Computed values

At the PBEsol level, Mg3Cu5O8 (Pm) shows a density of 4.736 g/cm³, a mean distance to the nearest neighbour of 1.938 Å, a lattice constant a of 7.353 Å, a lattice constant b of 3.247 Å, a lattice constant c of 7.622 Å and a β of the conventional cell of 92.12 °.